crystal	symmetry	case	theory	remark	E_form [eV/atom]
TiZrHf4N2	Cmmm	2 + 2 superlattice	r²SCAN+SOC	doubtful: it includes the strain energy of another functional's geometry	-0.97
FeScSiSe	C2/m	2 + 2 superlattice	DFT (r2SCAN)	-	-0.73
MnP-type ZrTe	Pnma	-	LAK	doubtful: it includes the strain energy of another functional's geometry	-0.85
InAlB4	Pmmm	1 + 1 superlattice	OFR2	-	0.33
YInAl2	P4/mmm	-	PET-OMat-S (machine-learned potential)	-	-0.37
Cu2NaKSe2	P-3m1	-	PET-OMAD-S (machine-learned potential)	-	-0.63
AlCoSi	P4/nmm	-	DFT (PBEsol)	-	-0.52
RhNiTa2	Pmm2	1 + 1 superlattice	r²SCAN+rVV10	-	-0.28